First-principles data

Compound  Space group  Method  Result
Hf2TiO6  P42/mnm  DFT (r2SCAN)  average vibrational frequency of the hafnium atoms 149 1/cm; average vibrational frequency of the titanium atoms 291 1/cm; average vibrational frequency of the oxygen atoms 439 1/cm
K$_{3}$BiTe$_{3}$  P2$_{1}$3  r²SCAN+rVV10  average vibrational frequency of the potassium atoms 106 1/cm; average vibrational frequency of the bismuth atoms 76 1/cm; average vibrational frequency of the tellurium atoms 78 1/cm
K$_{6}$CoS$_{4}$  P6$_{3}$mc  r²SCAN+rVV10  average vibrational frequency of the potassium atoms 120 1/cm; average vibrational frequency of the cobalt atoms 162 1/cm; average vibrational frequency of the sulfur atoms 187 1/cm
stibioclaudetite (SbAsO3)  P21/c  r²SCAN+rVV10  average vibrational frequency of the antimony atoms 155 1/cm; average vibrational frequency of the arsenic atoms 241 1/cm; average vibrational frequency of the oxygen atoms 425 1/cm
luzonite-type Ga$_{0.75}$Al$_{0.25}$As  -  DFT (r2SCAN)  average vibrational frequency of the gallium atoms 175 1/cm; average vibrational frequency of the aluminum atoms 307 1/cm; average vibrational frequency of the arsenic atoms 184 1/cm
ordered Ba$_{0.8}$Sr$_{0.2}$Te  R$\bar{3}$m  r²SCAN+rVV10  average vibrational frequency of the barium atoms 83 1/cm; average vibrational frequency of the strontium atoms 100 1/cm; average vibrational frequency of the tellurium atoms 84 1/cm
NiGe(BO$_{3}$)$_{2}$  R$\bar{3}$  r²SCAN+U  average vibrational frequency of the nickel atoms 217 1/cm; average vibrational frequency of the germanium atoms 284 1/cm; average vibrational frequency of the boron atoms 909 1/cm; average vibrational frequency of the oxygen atoms 564 1/cm
Mg$_{2}$Cd$_{3}$TeS$_{4}$  I$\bar{4}$m2  r²SCAN+rVV10  average vibrational frequency of the magnesium atoms 253 1/cm; average vibrational frequency of the cadmium atoms 99 1/cm; average vibrational frequency of the tellurium atoms 114 1/cm; average vibrational frequency of the sulfur atoms 240 1/cm
W$_{3}$MoSe$_{4}$S$_{4}$  P$\bar{6}$m2  r²SCAN+rVV10  average vibrational frequency of the tungsten atoms 171 1/cm; average vibrational frequency of the molybdenum atoms 244 1/cm; average vibrational frequency of the selenium atoms 201 1/cm; average vibrational frequency of the sulfur atoms 329 1/cm
BeGeN$_{2}$  Pna2$_{1}$  DFT (r2SCAN)  average vibrational frequency of the beryllium atoms 617 1/cm; average vibrational frequency of the germanium atoms 293 1/cm; average vibrational frequency of the nitrogen atoms 635 1/cm
ErCrO4  I4122  r²SCAN+U  average vibrational frequency of the erbium atoms 130 1/cm; average vibrational frequency of the chromium atoms 405 1/cm; average vibrational frequency of the oxygen atoms 427 1/cm
Ba$_{3}$B$_{2}$Se$_{6}$  C2/m  r²SCAN+rVV10  average vibrational frequency of the barium atoms 78 1/cm; average vibrational frequency of the boron atoms 581 1/cm; average vibrational frequency of the selenium atoms 128 1/cm
langasite-type Sr$_{3}$Al$_{3}$TaSi$_{2}$O$_{14}$  -  DFT (r2SCAN)  average vibrational frequency of the strontium atoms 135 1/cm; average vibrational frequency of the aluminum atoms 465 1/cm; average vibrational frequency of the tantalum atoms 177 1/cm; average vibrational frequency of the silicon atoms 594 1/cm; average vibrational frequency of the oxygen atoms 484 1/cm
SrPdAsO$_{6}$  P312  DFT (r2SCAN)  phonon band center 371 1/cm; Debye temperature from the mean phonon frequency 712 K; largest frequency gap in the phonon band structure 92 1/cm; zero-point energy correction 69.0 meV atom⁻¹; specific heat capacity at constant volume c$_{V}$ (T = 298 K) 0.460 J g⁻¹ K⁻¹
TaVO5  P4/n  DFT (r2SCAN)  average vibrational frequency of the tantalum atoms 167 1/cm; average vibrational frequency of the vanadium atoms 428 1/cm; average vibrational frequency of the oxygen atoms 436 1/cm
BaMo$_{2}$TeO$_{9}$  P2$_{1}$  DFT (r2SCAN)  average vibrational frequency of the barium atoms 81 1/cm; average vibrational frequency of the molybdenum atoms 271 1/cm; average vibrational frequency of the tellurium atoms 177 1/cm; average vibrational frequency of the oxygen atoms 439 1/cm
Ba2CaTeO6  Fm-3m  DFT (r2SCAN)  average vibrational frequency of the barium atoms 96 1/cm; average vibrational frequency of the calcium atoms 263 1/cm; average vibrational frequency of the tellurium atoms 264 1/cm; average vibrational frequency of the oxygen atoms 397 1/cm
Ca2GaGeN  P21/m  DFT (r2SCAN)  average vibrational frequency of the calcium atoms 182 1/cm; average vibrational frequency of the gallium atoms 185 1/cm; average vibrational frequency of the germanium atoms 150 1/cm; average vibrational frequency of the nitrogen atoms 393 1/cm
ThPo$_{2}$Br$_{2}$  C2/m  r²SCAN+rVV10  phonon band center 89 1/cm; Debye temperature from the mean phonon frequency 170 K; largest frequency gap in the phonon band structure 15 1/cm; zero-point energy correction 16.5 meV atom⁻¹; specific heat capacity at constant volume c$_{V}$ (T = 298 K) 0.151 J g⁻¹ K⁻¹
CaPdAsO$_{6}$  P312  DFT (r2SCAN)  average vibrational frequency of the calcium atoms 192 1/cm; average vibrational frequency of the palladium atoms 267 1/cm; average vibrational frequency of the arsenic atoms 251 1/cm; average vibrational frequency of the oxygen atoms 457 1/cm
TaMnRuSn  F-43m  DFT (r2SCAN)  average vibrational frequency of the tantalum atoms 138 1/cm; average vibrational frequency of the manganese atoms 236 1/cm; average vibrational frequency of the ruthenium atoms 196 1/cm; average vibrational frequency of the tin atoms 173 1/cm
NaNd$_{2}$OsO$_{6}$  P2$_{1}$/c  DFT (r2SCAN)  average vibrational frequency of the sodium atoms 262 1/cm; average vibrational frequency of the neodymium atoms 131 1/cm; average vibrational frequency of the osmium atoms 192 1/cm; average vibrational frequency of the oxygen atoms 417 1/cm
CsRb2Bi  Fm-3m  r²SCAN+rVV10  average vibrational frequency of the cesium atoms 39 1/cm; average vibrational frequency of the rubidium atoms 66 1/cm; average vibrational frequency of the bismuth atoms 47 1/cm
YSb$_{5}$O$_{12}$  R$\bar{3}$m  DFT (r2SCAN)  average vibrational frequency of the yttrium atoms 101 1/cm; average vibrational frequency of the antimony atoms 217 1/cm; average vibrational frequency of the oxygen atoms 449 1/cm